| Formula | Symmetry | Functional | Result |
|---|---|---|---|
| CsMn2F6 | Imma | r2SCAN+U | density 3.97 g/cm³; energy above competing phases -4 meV/atom |
| HfPS2 | P-3m1, no. 164 | r2SCAN+rVV10 | density 5.15 g/cm³; energy above competing phases 61 meV/atom; cohesive energy 5.39 eV/atom |
| PdCs3Br | Cmcm, no. 63 | optB86b-vdW | density 4.17 g/cm³; energy above competing phases 88 meV/atom |
| Sr2GdTaO6 | I4/m | DFT-r2SCAN | density 7.03 g/cm³; energy above competing phases 21 meV/atom; cohesive energy 6.66 eV/atom |